We ran r2SCAN-D4//PBE0-D3(BJ) on the gas-phase reaction SiH2Cl2 + H2O → SiH2Cl(OH) + HCl (remark: not checked against measurements; the barrier from the reactants' complex may be much higher) and found that its apparent enthalpy barrier of the single step at 298 K, relative to infinitely separated reactants is 46.0 kJ/mol.

When the gas-phase abstraction pathway from Zn(C$_2$H$_5$)$_2$ + OH to Zn(C$_2$H$_4$)(C$_2$H$_5$) + H$_2$O is calculated with PBE0-D3(BJ)//ωB97X-D3(BJ) (remark: the same calculation in ωB97M-V missed its lab check on activation energies), the activation enthalpy at 298 K relative to the separated reactants on the doublet surface is -102.6 kJ/mol.

We ran PBE0-D3(BJ)//ωB97X-D3(BJ) on the gas-phase protolysis IrCp(CO)2 + HCl → IrCl(CO)2 + CpH (remark: the same calculation in ωB97M-V missed its lab check on activation energies; a lower saddle may exist) and found that its H(TS) − H(separated reactants) at 298 K on the singlet (S = 0) surface is 122.0 kJ/mol.

When the gas-phase ligand exchange MoH2Cp2 + AlI3 → MoHCp2I + AlHI2 is calculated with PW6B95-D3(BJ)//ωB97X-D3(BJ) (remark: not checked against measurements; the saddle lies below the separated products), the H(TS) − H(separated reactants) at 298 K on the singlet (S = 0) surface is 3.1 kJ/mol.

When the gas-phase reaction SnMe(NMe2)3 → SnHMe(NMe2)2 + MeN=CH2 is calculated with ωB97M(2)//PBE0-D3(BJ) (remark: not checked against measurements), the one-step enthalpy of the transition state relative to the reactants at 298 K is 240.6 kJ/mol.

When the gas-phase reaction SiH3N(CH3)2 → HN(CH3)2 + SiH2 is calculated with PBE0-D3(BJ) (remark: the same calculation in ωB97M-V missed its lab check on main-group barriers; the saddle lies below the separated products), the Eyring activation enthalpy at 298 K (single step) is 260.7 kJ/mol and the activation entropy ΔS‡ at 298 K, 1 bar, one step is 2 J/(mol K).

When the gas-phase reaction AlEt3 + H2S → AlEt2(SH) + C2H6 is calculated with ωB97M-V//PBE0-D3(BJ) (remark: not checked against measurements; the barrier from the reactants' complex may be much higher), the apparent enthalpy barrier of the single step at 298 K, relative to infinitely separated reactants is 12.5 kJ/mol, the single-step Gibbs energy of the transition state relative to separated reactants at 298 K and 1 bar is 61 kJ/mol, the single-step Gibbs energy of the transition state relative to separated reactants at 500 K and 1 bar is 93 kJ/mol and the single-step Gibbs energy of the transition state relative to separated reactants at 700 K and 1 bar is 124 kJ/mol.

When the gas-phase reaction Ir(acac)(cod) → Ir(CH3)(cod) + CH3C(O)CHCO (acac: acetylacetonate, cod: 1,5-cyclooctadiene) is calculated with ωB97M(2)//PBE0-D3(BJ) (remark: the same calculation in ωB97M-V missed its lab check on main-group barriers; the saddle lies below the separated products; a bond opens before this saddle, over an unknown barrier), the Eyring activation enthalpy at 298 K (single step) is 171.0 kJ/mol.